{"formula": "abstraction reaction SiCl(CH3)3 + F → SiCl(CH2)(CH3)2 + HF in the gas phase", "xc": "ωB97M-V on a saddle from the learned potential OrbMol-v2", "remark": "not checked against measurements; DFT didn't confirm this saddle", "ΔE_el(TS) vs. isolated reactants for the S = 1/2 path [kJ mol⁻¹]": -2.8}
{"formula": "bimolecular gas-phase exchange Ta(CH3)3Br2 + Al(CH3)3 → Ta(CH3)4Br + Al(CH3)2Br", "xc": "ωB97M-V on a saddle from the learned potential OrbMol-v2", "remark": "not checked against measurements; DFT didn't confirm this saddle", "singlet TS electronic energy with respect to the isolated reactants [kJ mol⁻¹]": -36.4}
{"formula": "gas-phase abstraction Pt(CH3)3Cp + Cl → Pt(CH2)(CH3)2Cp + HCl", "xc": "PBE0-D3(BJ) on a saddle from the learned potential OrbMol-v2", "remark": "not checked against measurements; DFT didn't confirm this saddle", "ΔE_el(TS) vs. isolated reactants for the S = 1/2 path [kJ mol⁻¹]": -53.1}
{"formula": "gas-phase silylation TaCp(CO)4 + SiH4 → Ta(SiH3)(CO)4 + CpH", "xc": "PBE0-D3(BJ) on a saddle from the learned potential OrbMol-v2", "remark": "not checked against measurements; DFT didn't confirm this saddle", "singlet TS electronic energy with respect to the isolated reactants [kJ mol⁻¹]": 333.2}
{"formula": "bimolecular gas-phase exchange Mo(CH2CHCH2)4 + Zn(C2H5)2 → Mo(CH2CHCH2)3(C2H5) + Zn(CH2CHCH2)(C2H5)", "xc": "r2SCAN-D4 on a saddle from the learned potential OrbMol-v2", "remark": "not checked against measurements; DFT didn't confirm this saddle", "singlet TS electronic energy with respect to the isolated reactants [kJ mol⁻¹]": 112.4}
{"formula": "gas-phase oxidative addition MoHCp(CO)2 + N2H4 → MoH(NH2)2Cp(CO)2", "xc": "PBE0-D3(BJ) on a saddle from the learned potential OrbMol-v2", "remark": "not checked against measurements; DFT didn't confirm this saddle", "singlet TS electronic energy with respect to the isolated reactants [kJ mol⁻¹]": 99.9}
{"formula": "the gas-phase ligand exchange Ta(CH3)2Br3 + Al(CH3)3 → Ta(CH3)3Br2 + Al(CH3)2Br", "xc": "PBE0-D3(BJ) on a saddle from the learned potential OrbMol-v2", "remark": "not checked against measurements; DFT didn't confirm this saddle", "TS electronic energy relative to the isolated reactants (singlet surface, step 2 of 2) [kJ mol⁻¹]": -47.1}